Simulation summary

crystal; symmetry; case; theory; remark; result
CdHg2Zn3S6; P3m1; In substituting for Zn (site 1 of 3), 1 in 12; PBEsol; doubtful; substitutional energy 0.99 eV
Heusler ZrRu2Sn; -; aluminum-on-tin substitution, on 1 of 8 sublattice sites; rev-vdW-DF2; -; density of states within about 0.4 eV of the Fermi energy 0.345 states/eV per atom
MgSc3Pd2 intermetallic; P4/mmm; -; MACE-MPA-0 (machine-learned potential); -; atomic volume 19.7 Å³ per atom
Ta3VW4 intermetallic; P4/mmm; (110) facet, 6.7 Å slab; r2SCAN; -; theoretical E_gap 0.00 eV
LaRh3Ga2 intermetallic; P6/mmm; mercury-on-gallium substitution, 5.56% Hg doping; HSE06; doubtful; density of states within about 0.4 eV of the Fermi energy 0.376 states/eV per atom
Ti4CoSn; P4/mcc; (101) surface, 6.0 Å film; r2SCAN; -; E_vac − EF 3.99 eV
Fe2Co3 intermetallic; R-3m; (10-11) facet, 4.2 Å slab; PBEsol; not the ground state; "avg. NN distance rNN 2.345 Å; slab thickness between the outermost nuclei 3.491 Å; minimum interatomic distance 2.327 Å"
Ta3Mo5 intermetallic; I4mm; (100) facet, 4.5 Å slab; r²SCAN+SOC; -; E_vac − EF 4.55 eV